DFT results

Task: estimate the GGA-PBEsol result for N substituting for O (next to 2 Ge and 1 Si) in GeSiO4 (Cmmm) (under -1% of biaxial strain in the (001) plane ({001} on the underlying tetragonal axes), 6.25% N).
Answer: cell parameter a 6.001 angstrom, b-axis length 6.067 angstrom, lattice parameter c 2.813 angstrom, average of the 3 shortest interatomic distances from the doping site 1.845 angstrom and lattice volume change on a per-atom basis 0.414 %

Q: What does DFT-LDA give for WRe (Cmmm)?
A: The density of states within about 0.4 eV of the Fermi energy is 0.829 states/eV per atom.

Q: What does GGA-PBE give for the (10-11) surface of rhombohedral Sb (R-3m) (10.8 Å film)?
A: The mean distance to the closest neighbouring atom is 2.966 angstrom, the slab thickness between the outermost nuclei is 8.956 angstrom and the smallest interatomic separation is 2.960 angstrom.

Q: What does vdW-DF2 give for a neutral Ti-on-Nb antisite in TiNbC2 (P4/mmm) (32-atom cell)?
A: The density of states within about 0.4 eV of the Fermi energy is 0.307 states/eV per atom.

Task: estimate the GGA-PBE result for tetragonal RbFe2As2 (I4/mmm).
Answer: net magnetic moment μ 0.33 Bohr magnetons per atom

Q: What does GGA-PBE give for a (11-20) film of AuPdSn2 (roughly 8 Å in thickness, outermost Sn sites occupied by In)?
A: The calculated E_gap is 0.00 eV.

Q: What does r²SCAN+D3(BJ)-ATM give for a C54 titanium digermanide(100) slab (4.9 Å thick layer)?
A: The work function is 4.71 eV.

Task: estimate the SevenNet-l3i5 (machine-learned potential) result for tetragonal ordered NaMnAs0.5Sb0.5 (P4mm) (remark: not the ground state; doubtful: it relaxed to a cell whose proportions differ from the given one's by over 8%).
Answer: G_Hill 12.23 GPa, Young's modulus E in the Hill approximation 28.98 GPa, C11 57.91 GPa, C12 4.63 GPa, C13 8.13 GPa and C33 12.42 GPa

Q: What does GGA-PBE give for a neutral Ni-on-Pt antisite in Hf2PtNiGe2 (P-4m2) (24-atom cell)?
A: The calculated largest energy gap near the Fermi level is 0.253 eV and the calculated highest occupied to lowest unoccupied eigenvalue gap is 0.253 eV.

Q: What does PW91 give for a tetragonal BaCo2As2(101) slab (I4/mmm) (7.4 Å thick layer)?
A: The work function is 3.45 eV.

Q: What does PET-OMat-S+D3(BJ) (machine-learned potential) give for orthorhombic Ga3PSb2 (Imm2)?
A: The mean atomic volume is 25.6 Å³ per atom.

Q: What does TPSS give for hexagonal ZrFe6SiGe5 (P-6m2)?
A: The net magnetic moment μ is 0.65 Bohr magnetons per atom.

Task: estimate the SevenNet-0 (machine-learned potential) result for the (010) surface of Ti4CN3 (C2/m) (4.5 Å film).
Answer: surface energy per unit area 2.88 J/m²

Q: What does r²SCAN give for a neutral Se monovacancy (V_Se) (site 2 of 3) in trigonal ordered WS1.25Se0.75 (P3m1) (36 atoms per supercell)?
A: The calculated largest energy gap near the Fermi level is 0.509 eV and the calculated highest occupied to lowest unoccupied eigenvalue gap is 0.052 eV.

Task: estimate the SevenNet-0 (machine-learned potential) result for a (11-20)-oriented surface of rhombohedral yttrium orthoaluminate (YAlO3) (R-3c) (10.6 Å thick layer).
Answer: surface energy per unit area 1.19 J/m²

Task: estimate the GGA-PBE result for a neutral H interstitial (H_i) in trigonal ScInAlN3 (P3m1) (24 atoms per supercell) (remark: doubtful).
Answer: net spin magnetic moment per cell 0.112 μ_B and maximum spin magnetic moment on a single atom 0.016 μ_B

Q: What does r²SCAN give for a (110) film of BYNO (Ba2YNbO6) (roughly 9 Å in thickness, outermost O sites occupied by Te)?
A: The calculated E_gap is 0.00 eV.

Task: estimate the RPBE result for a sheet of Sc2Ge2S5.
Answer: ionisation energy 6.00 eV

Task: estimate the GGA-PBE result for a neutral Au monovacancy (V_Au) (16-fold site) in cubic CaAu5 (F-43m) (24 atoms per supercell).
Answer: density of states within about 0.4 eV of the Fermi energy 0.292 states/eV per atom

Task: estimate the GGA-PBEsol result for the (010) surface of HfMoSi (Pnma) (5.2 Å film).
Answer: surface energy per unit area 2.89 J/m²

Q: What does GGA-PBE give for HfTaNbC3 (I4mm)?
A: The E_f is -0.76 eV per atom.

Q: What does GGA-PBE give for Fe substituting for Ga in GaF3 (R-3c) (1 in 8)?
A: The net spin magnetic moment per cell is 5 μ_B and the maximum spin magnetic moment on a single atom is 4.160 μ_B.

Task: estimate the GGA-PBEsol result for hexagonal TaNb2V3N6 (P-6m2).
Answer: density of states within about 0.4 eV of the Fermi energy 0.195 states/eV per atom

Task: estimate the DFT-LDA result for a sheet of trigonal CaH2O2 (P-3m1) (number of layers: 1).
Answer: ionisation energy 5.00 eV